Calculated properties

compound; case; theory; remark; result
amorphous mixed oxide of indium, gallium and zinc in the atomic proportions 1:3:2; Zn atom (bonded to 4 O at 1.94 to 2.02 Å), pristine, quenched model 4; LAK on r²SCAN geometries; "such values missed their lab check; a learned potential made the glass; the sign means little, as η is near 1"; quadrupole coupling C_Q of ⁶⁷Zn -14.3 MHz
amorphous In-Zn oxide (In:Zn = 1:5); "Zn atom (bonded to 4 O; 2.57 Å from the defect) at interstitial H (charge +1; as a hydroxyl; nearest metals Zn at 2.5 Å, Zn at 2.5 Å, Zn at 2.5 Å, Zn at 2.6 Å and Zn at 2.7 Å)"; HSE06 on r²SCAN geometries; "such values missed their lab check; a learned potential made the glass"; quadrupole coupling C_Q of ⁶⁷Zn 17.6 MHz
amorphous mixed oxide of indium, gallium and zinc in the atomic proportions 1:1:4; Zn atom (bonded to 5 O at 1.98 to 2.25 Å), pristine, quenched model 1; LAK on r²SCAN geometries; "such values missed their lab check; a learned potential made the glass"; quadrupole coupling C_Q of ⁶⁷Zn -13.4 MHz
non-crystalline InGaZnO4; "Zn atom (bonded to 5 O; 3.19 Å from the defect) at an O vacancy (charge +2; the missing O was bonded to 1 In, 2 Ga and 1 Zn; nearest metals In at 2.3 Å, Zn at 2.3 Å, Ga at 2.4 Å, Ga at 2.7 Å and Ga at 2.9 Å)"; r2SCAN meta-GGA; "such values missed their lab check; a learned potential made the glass; includes a lasting rearrangement of the glass; the sign means little, as η is near 1"; "quadrupole coupling C_Q of ⁶⁷Zn 21.3 MHz; field-gradient asymmetry η 0.96"
amorphous In-Ga-Zn oxide (In:Ga:Zn = 2:1:2); "Zn atom (bonded to 4 O; 3.66 Å from the defect) at an O vacancy (charge +2; the missing O was bonded to 2 In, 1 Ga and 1 Zn; nearest metals Ga at 2.1 Å, Zn at 2.4 Å, In at 2.4 Å, In at 2.6 Å and Ga at 3.2 Å)"; r2SCAN meta-GGA; "such values missed their lab check; a learned potential made the glass"; "quadrupole coupling C_Q of ⁶⁷Zn -26.4 MHz; field-gradient asymmetry η 0.87"
Ga-Zn-O in the amorphous phase (Ga:Zn at. ratio 1:2); "Zn atom (bonded to 4 O; 2.98 Å from the defect) at an O vacancy (charge 0; the missing O was bonded to 4 Zn; nearest metals Zn at 1.5 Å, Zn at 1.5 Å, Zn at 1.8 Å, Ga at 2.9 Å and Zn at 3.0 Å)"; HSE06 on r²SCAN geometries; "such values missed their lab check; a learned potential made the glass"; quadrupole coupling C_Q of ⁶⁷Zn 23.3 MHz
amorphous mixed oxide of indium, gallium and zinc in the atomic proportions 3:1:2; Zn atom (bonded to 4 O at 1.94 to 2.07 Å), pristine, quenched model 6; LAK on r²SCAN geometries; "such values missed their lab check; a learned potential made the glass"; quadrupole coupling C_Q of ⁶⁷Zn -15.6 MHz
In-Zn-O in the amorphous phase (In:Zn at. ratio 1:3); "Zn atom (bonded to 4 O; 2.87 Å from the defect) at interstitial H (charge -1; as H on metal; nearest metals Zn at 1.7 Å, Zn at 1.8 Å, In at 2.7 Å, Zn at 2.7 Å and Zn at 2.9 Å)"; LAK on r²SCAN geometries; "such values missed their lab check; a learned potential made the glass; usually not the lowest form at this charge; the sign means little, as η is near 1"; quadrupole coupling C_Q of ⁶⁷Zn -15.8 MHz
amorphous mixed oxide of indium, gallium and zinc in the atomic proportions 1:1:2; "Zn atom (bonded to 4 O; 3.97 Å from the defect) at interstitial H (charge -1; as H on metal; nearest metals Zn at 1.5 Å, In at 2.0 Å, In at 3.3 Å, Zn at 3.6 Å and In at 3.7 Å)"; LAK on r²SCAN geometries; "such values missed their lab check; a learned potential made the glass; usually not the lowest form at this charge; includes a lasting rearrangement of the glass"; quadrupole coupling C_Q of ⁶⁷Zn -23.8 MHz
Ga-Zn-O in the amorphous phase (Ga:Zn at. ratio 1:1); Zn atom (bonded to 4 O at 1.93 to 2.02 Å), pristine, quenched model 1; r²SCAN with semicore states; "such values missed their lab check; a learned potential made the glass"; quadrupole coupling C_Q of ⁶⁷Zn 15.6 MHz
amorphous mixed oxide of indium, gallium and zinc in the atomic proportions 1:3:6; "Zn atom (bonded to 4 O; 2.46 Å from the defect) at interstitial H (charge +1; as a hydroxyl; nearest metals Zn at 2.4 Å, Zn at 2.5 Å, Zn at 2.7 Å, Ga at 2.9 Å and In at 2.9 Å)"; HSE06 on r²SCAN geometries; "such values missed their lab check; a learned potential made the glass"; quadrupole coupling C_Q of ⁶⁷Zn 14.1 MHz
amorphous In-Ga-Zn oxide (In:Ga:Zn = 2:1:1); "Zn atom (bonded to 4 O; 3.98 Å from the defect) at an O vacancy (charge 0; the missing O was bonded to 2 Ga and 1 Zn; nearest metals Ga at 1.4 Å, Ga at 1.5 Å, Zn at 2.1 Å, Ga at 2.8 Å and Ga at 3.7 Å)"; r2SCAN meta-GGA; "such values missed their lab check; a learned potential made the glass"; "quadrupole coupling C_Q of ⁶⁷Zn 29.2 MHz; field-gradient asymmetry η 0.04"
amorphous mixed oxide of indium, gallium and zinc in the atomic proportions 2:1:3; "Zn atom (bonded to 4 O; to 5 O without the defect; 2.39 Å from the defect) at an O vacancy (charge 0; the missing O was bonded to 1 In and 2 Zn; nearest metals In at 1.2 Å, Zn at 2.3 Å, Zn at 2.4 Å, In at 3.0 Å and Zn at 3.1 Å)"; LAK on r²SCAN geometries; "such values missed their lab check; a learned potential made the glass; includes a lasting rearrangement of the glass"; quadrupole coupling C_Q of ⁶⁷Zn 50.4 MHz
In-Zn-O in the amorphous phase (In:Zn at. ratio 1:2); "Zn atom (bonded to 4 O; 3.97 Å from the defect) at interstitial H (charge +1; as a hydroxyl; nearest metals Zn at 2.4 Å, Zn at 2.6 Å, Zn at 2.6 Å, In at 2.7 Å and Zn at 2.8 Å)"; HSE06 on r²SCAN geometries; "such values missed their lab check; a learned potential made the glass"; quadrupole coupling C_Q of ⁶⁷Zn 21.3 MHz
amorphous mixed oxide of indium, gallium and zinc in the atomic proportions 2:3:1; "Zn atom (bonded to 4 O; 3.45 Å from the defect) at an O vacancy (charge +2; the missing O was bonded to 2 Ga and 1 Zn; nearest metals Zn at 1.6 Å, Ga at 2.4 Å, Ga at 2.7 Å, Zn at 3.5 Å and Ga at 3.5 Å)"; r2SCAN meta-GGA; "such values missed their lab check; a learned potential made the glass; the sign means little, as η is near 1"; "quadrupole coupling C_Q of ⁶⁷Zn 22.3 MHz; field-gradient asymmetry η 0.90"
amorphous In-Ga-Zn oxide (In:Ga:Zn = 2:2:1); Zn atom (bonded to 4 O at 1.95 to 2.05 Å), defect-free, quenched sample 8; r²SCAN with semicore states; "such values missed their lab check; a learned potential made the glass"; quadrupole coupling C_Q of ⁶⁷Zn -12.6 MHz
Ga-Zn-O in the amorphous phase (Ga:Zn at. ratio 2:1); "Zn atom (bonded to 5 O; 3.66 Å from the defect) at interstitial H (charge -1; as a hydroxyl; nearest metals Zn at 2.6 Å, Zn at 2.6 Å, Zn at 2.6 Å, Zn at 2.7 Å and Zn at 2.7 Å)"; r2SCAN meta-GGA; "such values missed their lab check; a learned potential made the glass; metals trap two of the electrons, and in HSE06 such forms are almost never as stable as charge +1; includes a lasting rearrangement of the glass"; "quadrupole coupling C_Q of ⁶⁷Zn 25.3 MHz; field-gradient asymmetry η 0.41"
amorphous mixed oxide of indium, gallium and zinc in the atomic proportions 4:1:1; "Zn atom (bonded to 4 O; 3.06 Å from the defect) at interstitial H (charge -1; as a hydroxyl; nearest metals In at 2.4 Å, Zn at 2.6 Å, In at 2.8 Å, In at 2.8 Å and In at 3.1 Å)"; HSE06 on r²SCAN geometries; "such values missed their lab check; a learned potential made the glass; metals trap two of the electrons, and in HSE06 such forms are almost never as stable as charge +1; includes a lasting rearrangement of the glass"; quadrupole coupling C_Q of ⁶⁷Zn 46.5 MHz
amorphous In-Zn oxide (In:Zn = 1:1); "Zn atom (bonded to 4 O; 3.08 Å from the defect) at interstitial H (charge -1; as H on metal; nearest metals In at 1.8 Å, Zn at 2.3 Å, Zn at 2.7 Å, Zn at 2.9 Å and Zn at 3.0 Å)"; LAK on r²SCAN geometries; "such values missed their lab check; a learned potential made the glass; usually not the lowest form at this charge; includes a lasting rearrangement of the glass"; quadrupole coupling C_Q of ⁶⁷Zn -25.4 MHz
amorphous mixed oxide of indium, gallium and zinc in the atomic proportions 5:1:6; "Zn atom (bonded to 4 O; to 5 O without the defect; 3.77 Å from the defect) at an O vacancy (charge 0; the missing O was bonded to 1 In, 1 Ga and 1 Zn; nearest metals Zn at 1.5 Å, Ga at 1.7 Å, In at 2.7 Å, Zn at 3.2 Å and Zn at 3.4 Å)"; LAK on r²SCAN geometries; "such values missed their lab check; a learned potential made the glass; it may ionize in a larger cell"; quadrupole coupling C_Q of ⁶⁷Zn 15.9 MHz
amorphous Ga-Zn oxide (Ga:Zn = 1:5); "Zn atom (bonded to 4 O; 2.12 Å from the defect) at an O vacancy (charge +2; the missing O was bonded to 1 Ga and 3 Zn; nearest metals Zn at 2.1 Å, Zn at 2.2 Å, Zn at 2.3 Å, Ga at 2.4 Å and Zn at 3.5 Å)"; HSE06 on r²SCAN geometries; "such values missed their lab check; a learned potential made the glass; includes a lasting rearrangement of the glass"; quadrupole coupling C_Q of ⁶⁷Zn 36.0 MHz
amorphous In-Ga-Zn oxide (In:Ga:Zn = 5:1:3); Zn atom (bonded to 4 O at 1.91 to 2.10 Å), defect-free, quenched sample 2; LAK on r²SCAN geometries; "such values missed their lab check; a learned potential made the glass; the sign means little, as η is near 1"; quadrupole coupling C_Q of ⁶⁷Zn -19.9 MHz
amorphous mixed oxide of indium, gallium and zinc in the atomic proportions 4:2:3; "Zn atom (bonded to 4 O; 3.89 Å from the defect) at an O vacancy (charge 0; the missing O was bonded to 3 In and 1 Zn; nearest metals In at 1.8 Å, Zn at 1.8 Å, In at 2.5 Å, In at 3.1 Å and Zn at 3.6 Å)"; HSE06 on r²SCAN geometries; "such values missed their lab check; a learned potential made the glass"; quadrupole coupling C_Q of ⁶⁷Zn 33.8 MHz
amorphous In-Ga-Zn oxide (In:Ga:Zn = 10:1:1); "Zn atom (bonded to 5 O; 3.30 Å from the defect) at interstitial H (charge -1; as H on metal; nearest metals In at 1.9 Å, In at 2.0 Å, Ga at 2.8 Å, Ga at 3.0 Å and In at 3.1 Å)"; LAK on r²SCAN geometries; "such values missed their lab check; a learned potential made the glass; usually not the lowest form at this charge"; quadrupole coupling C_Q of ⁶⁷Zn -21.3 MHz